DFT results

HSE06 predicts that C_i near the SiO2/4H-SiC(0001) and (000-1) interfaces (structure model 3) (interface 1 of SiO2 on Si-face 4H-SiC (0001), 1.9 Å into the 4H-SiC, coordinated by 1 C and 2 Si in charge state +2 and by 4 Si in charge state -2) (remark: one site in one model; the defect moves or rebonds away from this site; its depth differs with its charge; this method missed its lab check; includes rebonding) has a vertical level above valence band of 4H-SiC (charge +1 to 0) of 2.02 eV, a relaxation energy after the vertical transition (charge +1 to 0) of 0.84 eV, a vertical level above valence band of 4H-SiC (charge 0 to +1) of 0.57 eV, a relaxation energy after the vertical transition (charge 0 to +1) of 0.61 eV and a mass-weighted displacement ΔQ between the charge states (+1/0) of 10.1 amu^½ Å.